Calculated properties

compound; functional; remark; result
a single Fe adatom at a close-packed step of W(110); transition-state theory on PBEsol with r2SCAN+rVV10's prefactor; the same calculation in r2SCAN+rVV10 missed its lab check on barriers; "terrace diffusion hop rate per path at 25 °C 62 s⁻¹; terrace diffusion hop rate per path at 100 °C 7600 s⁻¹; terrace diffusion hop rate per path at 250 °C 1.8e+06 s⁻¹; terrace diffusion hop rate per path at 400 °C 3.8e+07 s⁻¹"
one adsorbed antimony atom at a step with a triangular microfacet (B type) on the (111) surface of gold; transition-state theory on r2SCAN+rVV10; "this method missed its lab check on barriers; only a scale, as the barrier is under 3 kT"; "terrace diffusion hop rate per path at 250 °C 1.3e+11 s⁻¹; terrace diffusion hop rate per path at 400 °C 2.5e+11 s⁻¹"
isolated Sb adatom at the A-type step (square microfacet) of Rh(111); transition-state theory on RPBE with PBEsol's prefactor; the same calculation in r2SCAN+rVV10 missed its lab check on barriers; "terrace diffusion hop rate per path at 25 °C 6.3e+08 s⁻¹; terrace diffusion hop rate per path at 100 °C 3.2e+09 s⁻¹; terrace diffusion hop rate per path at 250 °C 2e+10 s⁻¹; terrace diffusion hop rate per path at 400 °C 5.6e+10 s⁻¹"
a single Bi adatom at a B step (with a triangular microfacet) of Cu(111); transition-state theory on PBEsol with r2SCAN+rVV10's prefactor; "the same calculation in r2SCAN+rVV10 missed its lab check on barriers; only a scale, as the barrier is under 3 kT"; "terrace diffusion hop rate per path at 25 °C 2.8e+11 s⁻¹; terrace diffusion hop rate per path at 100 °C 3.6e+11 s⁻¹; terrace diffusion hop rate per path at 250 °C 4.8e+11 s⁻¹; terrace diffusion hop rate per path at 400 °C 5.7e+11 s⁻¹"
isolated Cu adatom at the A-type step (square microfacet) of Hf(0001); transition-state theory on RPBE with PBEsol's prefactor; "the same calculation in r2SCAN+rVV10 missed its lab check on barriers; the slab's magnetism may be an artefact"; "terrace diffusion hop rate per path at 25 °C 5.3e+09 s⁻¹; terrace diffusion hop rate per path at 100 °C 1.8e+10 s⁻¹; terrace diffusion hop rate per path at 250 °C 6.8e+10 s⁻¹"
single Ta adatom at a close-packed step of V(110); transition-state theory on PBEsol; "the same calculation in r2SCAN+rVV10 missed its lab check on barriers; the adatom is metastable, as it's lower once it enters or rearranges the surface"; "terrace diffusion hop rate per path at 25 °C 5.9e+08 s⁻¹; terrace diffusion hop rate per path at 100 °C 2.8e+09 s⁻¹; terrace diffusion hop rate per path at 250 °C 1.7e+10 s⁻¹; terrace diffusion hop rate per path at 400 °C 4.5e+10 s⁻¹"
isolated Ag adatom at the A-type step (square microfacet) of Pd(111); transition-state theory on PBEsol; the same calculation in r2SCAN+rVV10 missed its lab check on barriers; terrace diffusion hop rate per path at 25 °C 4.3e+10 s⁻¹
a single Sb adatom at an A step (with a square microfacet) of Co(0001); transition-state theory on RPBE; "the same calculation in r2SCAN+rVV10 missed its lab check on barriers; only a scale, as the barrier is under 3 kT"; "terrace diffusion hop rate per path at 25 °C 1e+11 s⁻¹; terrace diffusion hop rate per path at 100 °C 1.7e+11 s⁻¹; terrace diffusion hop rate per path at 250 °C 3e+11 s⁻¹; terrace diffusion hop rate per path at 400 °C 4.1e+11 s⁻¹"
single Al adatom at an Sb-substituted A-type step of Al(111), with every second edge atom replaced by Sb; transition-state theory on PBEsol with r2SCAN+rVV10's prefactor; "the same calculation in r2SCAN+rVV10 missed its lab check on barriers; the adatom is metastable, as it's lower once it enters or rearranges the surface; the added element's arrangement is assumed; only a scale, as the barrier is under 3 kT"; "terrace diffusion hop rate per path at 25 °C 4.5e+11 s⁻¹; terrace diffusion hop rate per path at 100 °C 6.8e+11 s⁻¹; terrace diffusion hop rate per path at 250 °C 1.1e+12 s⁻¹; terrace diffusion hop rate per path at 400 °C 1.4e+12 s⁻¹"
isolated Co adatom at the A-type step (square microfacet) of Zr(0001); transition-state theory on RPBE with PBEsol's prefactor; "the same calculation in r2SCAN+rVV10 missed its lab check on barriers; the program warned about an electronic state; functionals disagree on its spin; the slab's magnetism may be an artefact"; "terrace diffusion hop rate per path at 25 °C 2.1e+06 s⁻¹; terrace diffusion hop rate per path at 100 °C 3.6e+07 s⁻¹; terrace diffusion hop rate per path at 250 °C 9.6e+08 s⁻¹; terrace diffusion hop rate per path at 400 °C 5.9e+09 s⁻¹"
a single Ta adatom at a B step (with a triangular microfacet) of Ir(111); transition-state theory on r2SCAN+rVV10; "this method missed its lab check on barriers; the program warned about an electronic state"; "terrace diffusion hop rate per path at 25 °C 670 s⁻¹; terrace diffusion hop rate per path at 100 °C 56000 s⁻¹; terrace diffusion hop rate per path at 250 °C 8.8e+06 s⁻¹; terrace diffusion hop rate per path at 400 °C 1.4e+08 s⁻¹"
one adsorbed iridium atom at a step with a triangular microfacet (B type) on the (111) surface of silver; transition-state theory on PBEsol with r2SCAN+rVV10's prefactor; "the same calculation in r2SCAN+rVV10 missed its lab check on barriers; the adatom is metastable, as it's lower once it enters or rearranges the surface; functionals disagree on its spin"; "terrace diffusion hop rate per path at 25 °C 2.3e+10 s⁻¹; terrace diffusion hop rate per path at 100 °C 5e+10 s⁻¹"